DFT results

Formula	Symmetry	System	Theory	Remark	Result
AgBi2S3Br	P21/m, no. 11	+2.4% strain applied along the [100] axis	DFT (PBEsol)	-	strain energy 1.476 meV atom⁻¹; uniaxial stress (+ tensile, − compressive) 0.873 GPa
Zr3S4	Cmmm, no. 65	+3% equibiaxial strain in (100), other strain components zero	DFT (PBE)	doubtful	strain energy 22.71 meV atom⁻¹